When Mg on Hf's site next to Ta on Hf's site in HfO2 (space group Pca21) (charge -2, spin 1/2, about C1 symmetry, nucleus: O with 2 Hf at 2.04 to 2.11 Å and 1 Ta at 2.13 Å, 2.13 Å from the atom with the most spin) is calculated with r2SCAN on HSE06 geometries (remark: the electron may be partly the host's own), the nuclear quadrupole coupling constant of ¹⁷O is 2.20 MHz and the spin density integrated over the atom's Voronoi cell is 0.042 electrons. We ran r2SCAN on HSE06 geometries on a Ga–Si defect pair (Ga<sub>Al</sub>–Si<sub>Al</sub>) in corundum (Al<sub>2</sub>O<sub>3</sub>) (charge 0, spin 1/2, about C3 symmetry, nucleus: O with 1 Si at 1.81 Å and 2 Al at 1.83 to 1.88 Å, 2.36 Å from the atom with the most spin, mean of 3 alike) (remark: this charge is never the stable one) and found that its nuclear quadrupole coupling constant of ¹⁷O is 3.58 MHz and its spin density integrated over the atom's Voronoi cell is 0.037 electrons.